iron chromium sulfide (Fe2Cr3S8) (R3m, #160) by LAK (remark: doubtful: it includes the strain energy of another functional's geometry) -> formation energy -0.6 eV atom⁻¹
C6H2Ga2Cl2O4 (P-1, #2) by BEEF-vdW (remark: doubtful: it includes the strain energy of another functional's geometry) -> formation energy -0.7 eV atom⁻¹
lanthanum palladium silicide (La3Pd4Si4) (Immm, #71) by PBEsol -> formation energy -1.0 eV atom⁻¹
AuInSe2 (I-42d) by TM -> formation energy -0.2 eV atom⁻¹